According to DD-r2SCAN, substitutional Mn on the Ga site in monoclinic indium gallium zinc oxide InGaZnO4 (No. 10) (cation-ordered structure, lowest-energy configuration for each charge state) (remark: the supercell may bias an open shell's anisotropy; not checked against measurements) has a slope of defect formation energy vs. (001) biaxial tensile strain, charge state +1, Fermi level at VBM of 33 meV/% and a strain derivative of the defect formation energy under uniaxial tension along [100], charge state +1, Fermi level at the VBM of 30 meV/%.